First-principles data

[r²SCAN+D3(BJ)-ATM] Ca2PdAu (P4/mmm): N(E) within ~0.4 eV of EF = 0.422 states/eV per atom
[PBEsol] Ti3TaCo8 (P-4m2): ΔEf = -0.3 eV atom⁻¹
[HSEsol] Zr6CO2, (10-10) film, about 15 Å thick (on the ordered crystal's own axes), with N for the outermost O: WF = 3.1 eV
[optB86b-vdW] chalcopyrite silver indium diselenide (I-42d), Si on the In site (SiIn), substitution level 1/10 (remark: doubtful: it includes the strain energy of another functional's geometry): substitution energy = 1.2 eV
[OFR2] Sr2ScTiO6 (Fm-3m): N(E) within ~0.4 eV of EF = 0.538 states/eV per atom
[r2SCAN] ScIr3B2 (P6/mmm) (remark: doubtful: the cell's symmetry or starting geometry may have kept it from a lower structure): N(E) within ~0.4 eV of EF = 0.361 states/eV per atom
[r2SCAN] La3Ru2Cu4(010) (C2/m), film thickness 6.3 Å: N(E) within ~0.2 eV of EF = 0.567 states/eV per atom
[PET-OMat-S+D3(BJ) (machine-learned potential)] MgZn3Si4N8 (C2): GH = 113.3 GPa, isotropic Young's modulus in the Voigt–Reuss–Hill (VRH) scheme = 284.7 GPa, highest Γ-point phonon frequency of the simulation cell = 917.5 cm⁻¹, enthalpy of mixing ΔH_mix from the I-42d end members ZnSiN2 and MgSiN2 = -1.902 meV per atom, Poisson's ratio νH in the Hill approximation = 0.256, longitudinal sound velocity vl (polycrystalline) = 8.801 km s⁻¹